Calculated properties

| Compound | Case | Functional | Remark | Result |
|---|---|---|---|---|
| the reaction Ru(EtCp)* → Ru(cyclo[C(CH2CH2)CHCHCHCH])* + H* on Ru(10-11) | - | rev-vdW-DF2 | this method puts whole depositions too far uphill | reaction energy (each species adsorbed separately) -0.24 eV |
| the reaction MoOF4* + Al* → MoOF3* + AlF* on Mo(110) | - | r2SCAN+rVV10//rev-vdW-DF2 | this method puts whole depositions too far uphill | reaction energy (each species adsorbed separately) -1.19 eV |
| amorphous SiO₂ surface bearing 4.1 OH groups per nm² | reaction [C2H3O2]* + Ru(EtCp)(dmpd) → dmpd* + [C2H3O2]Ru(EtCp)* (Ru(EtCp)(dmpd) = (2,4-dimethylpentadienyl)(ethylcyclopentadienyl)ruthenium) at a full inhibitor layer of acetic acid (bound by AcOH + OH* → C2H3O2* + H2O; 3.4 per nm²), 1.45 nm² cell | rev-vdW-DF2//r2SCAN+rVV10 | not checked against measurements; one patch of a glass that a learned potential made; the slab has a lower form | reaction energy (from the separated reactants to the adsorbed products) 0.22 eV; reaction energy (from the separated reactants to the separated products) 2.05 eV |